{"compound": "amorphous InGaZnO4", "system": "In atom (neighbours O at 2.09, 2.11, 2.14, 2.20, 2.23 and 2.37 Å; nearest metal In at 3.02 Å; 4.89 Å from the defect) at an O vacancy (charge +1; the missing O was bonded to 1 Ga and 2 Zn; nearest metals Zn at 1.8 Å, Zn at 2.6 Å, Ga at 3.5 Å, Zn at 3.6 Å and Zn at 3.6 Å)", "method": "HSE06 on r²SCAN geometries", "remark": "not checked against measurements; a learned potential made the glass; it may ionize in a larger cell; this method's Ga and In couplings were 30 to 70% too small in two measured radicals; the isotropic part lacks core polarization; this form is never the stable one in HSE06", "isotropic ¹¹⁵In hyperfine coupling [MHz]": 36.9, "principal ¹¹⁵In hyperfine value (smallest in size) [MHz]": 35.5, "principal ¹¹⁵In hyperfine value (middle in size) [MHz]": 35.7, "principal ¹¹⁵In hyperfine value (largest in size) [MHz]": 39.7}